formula, symmetry, case, method, remark, result, experiment
MgCd2Se3, P-3m1, "(10-10) surface, 13.7 Å film", HSE06, -, surface energy γ 0.52 J m⁻², -
NiAs-type cobalt monoantimonide, -, "(11-20) face, 5.7 Å film", r2SCAN, doubtful, WF 4.66 eV, -
HfTa2Ge2, P4/mbm, "(100) face, 6.9 Å film", r2SCAN, -, D(E) averaged from about 0.2 eV below to about 0.2 eV above EF 0.810 states/eV per atom, -
Fe2RuB3, R32, -, RPA@r2SCAN, -, mixing enthalpy with respect to P-6m2 RuB and P-6m2 FeB 25.69 meV atom⁻¹, -
VWGeSi3, Amm2, "neutral vacancy on the Ge sublattice, 36-atom cell", r2SCAN, -, average outward displacement of the defect's nearest neighbors -0.035 Å; largest atomic shift in the host crystal 0.147 Å, -
Cr3W3Pt2, R32, -, optB86b-vdW, doubtful: it includes the strain energy of another functional's geometry, enthalpy of formation -0.01 eV per atom, -
YGaGe, P3m1, "neutral Ge vacancy, 24-atom cell", LAK, -, D(E) averaged from about 0.4 eV below to about 0.4 eV above EF 0.311 states/eV per atom, -
rhombohedral yttrium oxide chloride, -, "F-for-O substitution, 1 in 8", rVV10, -, total spin moment ms of the cell 1 μ_B; largest local spin magnetic moment μ_spin 0.049 μ_B, -
Hf2Ta3VC6, C2/m, -, PET-OMat-S (machine-learned potential), without LO-TO splitting, maximum zone-center phonon frequency (no LO-TO splitting) 714 cm-1, -
Ta4Nb2TiC7, Cm, "neutral C vacancy (site 7 of 7), 42-atom cell", HSE06, -, D(E) averaged from about 0.4 eV below to about 0.4 eV above EF 0.288 states/eV per atom, -
HfNiAuAl, P-3m1, "neutral vacancy on the Al sublattice (next to 6 Ni), 32-atom cell, from the pure elements", HSE06, doubtful: it includes the strain energy of another functional's geometry, formation enthalpy 3.65 eV, -
Ba3Sn2O7, Cmmm, "S-for-O substitution (site 4 of 4), 1 in 14", r2SCAN, doubtful, lattice constant b 23.95 Å; average distance from the dopant site to its nearest neighbor 2.912 Å; volumetric strain based on volume per atom 8.528 %, -
TiCo4Au, F-43m, "Cu substituting for Au, 1 in 4", MS0, doubtful, D(E) averaged from about 0.4 eV below to about 0.4 eV above EF 0.710 states/eV per atom; spin polarisation of the electronic states near the Fermi level -44.55 %; total spin moment ms of the cell 20.75 μ_B; largest local spin magnetic moment μ_spin 1.700 μ_B, -
Bi2Te3 (dibismuth tritelluride), R3m, "freestanding sheet, 1 layer", LDA, -, E_vac − E_VBM 5.48 eV, Bi2Te3 (R-3m): ionisation energy 5.3 eV (photoemission threshold)
Nb4BC7, P-6m2, -, PET-OMAD-S (machine-learned potential), doubtful: it relaxed to a cell whose proportions differ from the given one's by over 8%, frequency of the highest optical mode at Γ in the computed cell 1014 cm-1; mixing enthalpy with respect to P63/mmc NbB2 and P63/mmc NbC2 -105.9 meV atom⁻¹, -
Pd2GeSi, P4mm, -, PET-MAD-S 1.6 (machine-learned potential), -, lowest zone-center optical phonon frequency (negative if imaginary) 86.05 cm-1, -
InBi (indium monobismuthide), -, "(010)-oriented slab, about 8 Å thick (on the ordered crystal's own axes), with Al for the outermost In", HSE06, doubtful, D(E) averaged from about 0.2 eV below to about 0.2 eV above EF 0.421 states/eV per atom, -
MnFe2Pt8, C2/m, -, MACE-MPA-0 (machine-learned potential), -, lowest zone-center optical phonon frequency (negative if imaginary) 71.35 cm-1, -
Sc5Si2Te2, Cmce, "(001) face, 10.8 Å film", PBEsol, -, WF 2.94 eV, -
W3VS6Se2, Imm2, -, mBEEF, -, D(E) averaged from about 0.4 eV below to about 0.4 eV above EF 0.302 states/eV per atom, -
LaAlGe2, Cmcm, "(001) face, 11.8 Å film", PBEsol, -, WF 3.69 eV, -
Ag3MnF7, Cm, "(010) face, 7.1 Å film", HSE03, doubtful: this k-mesh is coarse for a metal, E_vac − E_VBM 7.69 eV, -
MgAg2TiSe4, I-4, "(100) face, 11.8 Å film", HSE06, -, calculated E_gap 2.19 eV, -
V2CS2, P-3m1, "freestanding sheet, 3 layers", r2SCAN, -, D(E) averaged from about 0.2 eV below to about 0.2 eV above EF 0.327 states/eV per atom, -
GeS2 (germanium disulphide), Pc, -, PBEsol, -, unit-cell edge length a 6.797 Å; lattice constant b 22.56 Å; c lattice constant 6.797 Å; cell angle beta (conventional cell) 107.7 degrees, -
BeCdSe2, I-42d, "neutral interstitial Li atom, 32-atom cell", HSE06, -, calculated largest energy gap near the Fermi level 2.674 eV; calculated energy gap between occupied and unoccupied states 0.000 eV, -
La3IrSn3Ge2, P-62m, "(10-10) face, 6.6 Å film", mBEEF, doubtful: it includes the strain energy of another functional's geometry, surface energy γ 0.59 J m⁻², -
La2PdCuGe2, P-6m2, "Si-for-Ge substitution (next to 3 Pd), 25% Si", PBEsol, -, D(E) averaged from about 0.4 eV below to about 0.4 eV above EF 0.670 states/eV per atom, -
Fe4Co2SnSi, P-4m2, -, HSE06, -, net spin moment 1.77 μB per atom, -
LaCoNiP2, I-4m2, "(100) face, 3.8 Å film", r2SCAN+rVV10, -, net spin moment 0.00 μB per atom, -
SrSnF6, Fm-3m, "(001) face, 4.4 Å film", SCAN+rVV10, -, CBM depth below vacuum 2.71 eV, -
Ba2Sr3Pd, Immm, "(100) face, 8.8 Å film", PBEsol, -, surface energy γ 0.49 J m⁻², -